First-principles data

r²SCAN+rVV10 gives tetraisopropoxohafnium adsorbed on a full inhibitor layer of aniline (bound by aniline + OH* → C6H6N* + H2O; 4.2 per nm²) on a-HfO2 with an OH site density of 6.7 sites/nm² (1.19 nm² cell) (remark: crowded by its periodic images; one patch of a glass that a learned potential made) a smallest separation between an Hf atom of the molecule and an H atom of an inhibitor of 3.03 Å, a height of the precursor Hf atom above the topmost heavy atom of the undisturbed layer of 1.1 Å and a Q_Bader(adsorbate) of -0.01 e.

r²SCAN+rVV10 predicts that HfCl4 adsorbed on a full inhibitor layer of 1-hexene (bound by BuCHCH2 → C6H11* + ½ H2; 2.7 per nm²) on bare copper(111) (1.48 nm² cell) has a smallest separation between an Hf atom of the molecule and an H atom of an inhibitor of 3.09 Å, a height of the precursor Hf atom above the topmost heavy atom of the undisturbed layer of 0.5 Å and a Q_Bader(adsorbate) of -0.02 e.